DFT results

Task: estimate the rev-vdW-DF2 result for an ordered monolayer of the thiol C2H6S (R-SH → RS* + ½ H2, R = ethyl) on bare Ta(110) (3.72 molecules per nm², 2 per cell) (remark: this kind of calculation missed its lab check; such changes were mostly too negative).
Answer: overlayer-induced change in work function ΔW -2.12 eV

Task: estimate the rev-vdW-DF2 result for an ordered monolayer of the carboxylic acid C3H6O2 (R-COOH → RCOO* + ½ H2, R = ethyl) on bare W(110) (4.72 molecules per nm², 1 per cell) (remark: this kind of calculation missed its lab check; such changes were mostly too negative).
Answer: overlayer-induced change in work function ΔW -2.14 eV

Task: estimate the BEEF-vdW on rev-vdW-DF2 geometries result for an ordered monolayer of the thiol C2H6S (R-SH → RS* + ½ H2, R = ethyl) on (0001) face of bare cobalt (packing density 4.76 molecules/nm², 1 per supercell) (remark: this kind of calculation missed its lab check; such changes were mostly too negative).
Answer: overlayer-induced change in work function ΔW -1.79 eV

Task: estimate the optB88-vdW on rev-vdW-DF2 geometries result for an ordered monolayer of the thiol C2H6S (R-SH → RS* + H*, R = ethyl, H* on a surface anion) on bare (0001) surface of α-Al2O3 (packing density 3.41 molecules/nm², 2 per supercell) (remark: this kind of calculation missed its lab check; such changes were mostly too negative).
Answer: work function change upon coating (vacuum level shift, no band bending) 1.12 eV